Simulation summary

According to GGA-PBEsol, orthorhombic CoFe₆Ni (Amm2) (-0.5% biaxial strain parallel to (001)) has a mean density of states in a window of roughly ±0.2 eV centred on EF of 1.044 states/eV per atom, a spin polarization near EF of -29.01 %, a largest single-site spin moment (m_max) of 2.466 μB, an energy difference ΔE with respect to the unstrained lattice of 0.739 meV atom⁻¹ and a ⟨σ∥⟩ (tension positive) of -1.861 GPa. According to rVV10, orthorhombic GeHfO₈Ti₂ (Pmm2) (-3% biaxial strain parallel to (001)) has a calculated E_gap of 2.53 eV. At the GGA-PBEsol level, monoclinic HfNZr (Pm) (-1.5% biaxial strain parallel to (001)) shows a calculated E_gap of 0.00 eV. At the GGA-PBEsol level, orthorhombic InLiSe₂ (Pna2₁) (under biaxial strain of -3% in the (010) plane, other dimensions fixed) shows an electron effective mass m* of 0.21 m_0. At the PET-OMAD-S (machine-learned potential) level, tetragonal GeO₄Sn (I4̄m2) (under uniaxial strain of +2.4% in the [001] direction) shows an energy difference ΔE with respect to the unstrained lattice of 3.113 meV atom⁻¹ and a uniaxial stress (+ tensile, − compressive) of 3.387 GPa. At the DFT-LDA level, HfMoO5 (Pmn21) shows a calculated lowest direct band-gap energy E_dir of 0.776 eV. According to PET-OMat-S+D3(BJ) (machine-learned potential), monoclinic BaBiCl₈La (C2) (under uniaxial strain of +1% in the [010] direction) has an energy difference ΔE with respect to the unstrained lattice of 0.516 meV atom⁻¹ and a uniaxial stress (+ tensile, − compressive) of 0.631 GPa. According to SevenNet-l3i5+D3(BJ) (machine-learned potential), rhombohedral Bi₈Se₉ (R3̄m) has an average volume per atom of 28.9 Å^3/atom. At the GGA-PBE level, Ta2WCN2 (Amm2) (+1.6% biaxial strain in the (100) plane) shows a mean density of states in a window of roughly ±0.2 eV centred on EF of 0.059 states/eV per atom, an energy difference ΔE with respect to the unstrained lattice of 13.34 meV atom⁻¹ and a ⟨σ∥⟩ (tension positive) of 11.99 GPa. According to rev-vdW-DF2, a sheet of TaSe2 has an electron work function of 5.54 eV. At the GGA-PBE level, orthorhombic HfN₂Zr (Pmmn) (under uniaxial strain of -1.5% in the [010] direction) shows an a of 3.180 angstrom, a b-axis lattice constant of 5.386 angstrom, a length of lattice vector c of 5.512 angstrom, a D_calc of 10.47 g cm⁻³, a mean NN distance of 2.262 angstrom and a smallest first-neighbour distance of zirconium of 2.296 angstrom. At the PBE+D3 level, AgCuO (Cmme) (+3.6% uniaxial strain along [001]) shows an average volume per atom of 15.6 Å^3/atom. According to r²SCAN, CoNi3Si8 (Pmmm) (+3.6% uniaxial strain along [001]) (remark: doubtful: the k-mesh, or the interpolation on it, may be too coarse) has a mean density of states in a window of roughly ±0.4 eV centred on EF of 0.172 states/eV per atom. According to rigid-ion Morse (force field), monoclinic GeMg₂O₆Sn (Cm) (+1.6% biaxial strain parallel to (100)) has an average volume per atom of 12.1 Å^3/atom. At the PET-OMAD-S (machine-learned potential) level, ZrSe2 (Fm-3m) shows a lowest Γ-point phonon frequency excluding acoustic modes (imaginary reported as negative) of 111.5 cm-1. At the GGA-PBEsol level, 4H-SiC (P63mc) (+1% uniaxial strain along [0001], other dimensions held) shows an εs of 10.7. When unstrained SiC (4H, P63mc) is measured, the static permittivity is 10.2.